r²SCAN on r²SCAN+rVV10 geometries run on α-cristobalite SiO2(101) with 2.4 OSiMe3 and 2.4 OH per nm², adsorbed product of the step O-H* + HfCl4 → O-HfCl3* + HCl, coverage 0.61 per nm² (remark: one of several forms of this termination; the product may have lower forms) finished: adsorbate-induced vacuum level shift relative to the adsorbate-free surface = 0.15 eV
r²SCAN on r²SCAN+rVV10 geometries run on bare Si(100) in the p(2×2) buckled-dimer reconstruction, intact adsorbed EtCOOH, coverage 0.85 per nm² finished: adsorbate-induced vacuum level shift relative to the adsorbate-free surface = -0.03 eV
r²SCAN on r²SCAN+rVV10 geometries run on bare alpha-Al2O3 (0001), adsorbed product of the step SiMe3Cl → SiMe3* + Cl*, coverage 0.73 per nm² (remark: the product may have lower forms) finished: adsorbate-induced vacuum level shift relative to the adsorbate-free surface = 0.47 eV
r²SCAN on r²SCAN+rVV10 geometries run on hydroxyl-covered monoclinic HfO2(-111) with OH densities of 2.3 nm⁻² (terminal) and 2.3 nm⁻² (bridging), adsorbed product of the step O-Hf(NEtMe)3* + O3 → O-Hf(NEtMe)2(NMeCHMe-OOOH)* (earlier: Hf(NEtMe)4 binds at O-H and loses NEtMe as HNEtMe), coverage 0.76 per nm² (remark: the product may have lower forms) finished: adsorbate-induced vacuum level shift relative to the adsorbate-free surface = -0.72 eV
r²SCAN on r²SCAN+rVV10 geometries run on non-crystalline InGaZnO4 carrying 6.9 OH per nm² of surface, adsorbed product of the step O-MoO2Cl* + H2O → O-MoO2(OH)* + HCl (earlier: MoO2Cl2 binds at O-H and loses Cl as HCl), coverage 0.86 per nm² (remark: one small patch, and a learned potential made the glass; the surface is metastable, as it has a lower form; the product may have lower forms) finished: adsorbate-induced vacuum level shift relative to the adsorbate-free surface = 0.10 eV
r²SCAN on r²SCAN+rVV10 geometries run on non-crystalline Si3N4 functionalized with NH2 at 4.3 groups/nm² and NH at 4.3 groups/nm², intact adsorbed Ti(NMe2)4, coverage 0.86 per nm² (remark: one small patch, and a learned potential made the glass; the surface is metastable, as it has a lower form; partly dissociated, with a bond stretched by over 18%; a bond of the surface opens) finished: adsorbate-induced vacuum level shift relative to the adsorbate-free surface = -0.17 eV